HfZr2Ti3N6 in Cm was studied in MACE-MPA-0 (machine-learned potential), where its softest optical mode frequency at q = 0 (negative if unstable) equals 109.5 cm^-1.
Within PBEsol, the hafnium tungsten carbide HfWC₂ in Fd-3m, cubic (remark: doubtful: it includes the strain energy of another functional's geometry) is found to have a formation enthalpy of -0.5 eV/atom.
Sn3SiO8 in R-3 (+1% biaxial strain in the (0001) plane, other dimensions held) was studied in optB88-vdW, where its electron band mass equals 0.12 mₑ.
Within HSE06@PBE, Bi₅Sb₃Se₁₂ in Pm, monoclinic (+5.4% shear strain between [100] and [010]) is found to have a calculated band gap of 1.4 eV.
Si₅Ge₂Sn₃ in R3m, rhombohedral (at 3 GPa) was studied in PBEsol, where its unit-cell parameter a equals 4.021 Å, its unit cell dimension c equals 50.10 Å, its theoretical density equals 4.557 g/cm^3, its nearest-neighbor distance averaged over all atoms equals 2.429 Å, its minimum first-shell coordination distance d_min of Ge equals 2.422 Å and its longest Ge–neighbour distance in the first coordination sphere equals 2.609 Å.
VNbCN in P4/mmm, tetragonal (-1.2% biaxial strain in the (001) plane) was studied in PBEsol, where its out-of-plane strain ε_⊥ for the (001) orientation equals 0.486 %.
Within r2SCAN+D3(BJ)-ATM+SOC, a 2D sheet of WReS₂Se₂ (remark: doubtful) is found to have an ionization potential (IP) of 4.3 eV.
C₃Si in P3m1, trigonal was studied in PET-MAD-S 1.6 (machine-learned potential), where its formation enthalpy equals 0.4 eV/atom.
Within PBEsol, MoIr in P-3m1 (on the lattice of RuIr) is found to have a nearest-neighbor distance averaged over all atoms of 2.598 Å and a Mo-site bond length averaged over the 12 nearest neighbours of 2.700 Å.
TaNbCo4 in P-6m2 (+1.6% biaxial strain in the (0001) plane) was studied in PBE, where its DOS within ~0.4 eV of E_F equals 1.478 states/eV per atom, its spin polarization near the Fermi level equals -10.77 %, its maximum atom-resolved spin moment equals 1.049 μB, its strain energy equals 6.620 meV atom⁻¹ and its average in-plane stress (tensile positive) equals 5.910 GPa.
Within PBEsol, Sr2GaAl2Ge in Pmm2 (+1.5% biaxial strain in the (100) plane) is found to have a unit-cell parameter a of 4.320 Å, a length of lattice vector b of 4.773 Å, a unit cell dimension c of 7.621 Å, a theoretical density of 3.926 g/cm^3, a nearest-neighbor distance averaged over all atoms of 2.823 Å and a minimum first-shell coordination distance d_min of Al of 2.492 Å.
As measured, unstrained InN (wurtzite, P63mc) has a band gap of 0.7 eV (298 K, approximate). the indium nitride InN (-1% uniaxial strain along [0001]) was studied in AM05 (remark: doubtful: the gap is so narrow that the bands may be crossed or inverted), where its calculated smallest valence-to-conduction band gap at the same k-point equals 0.029 eV.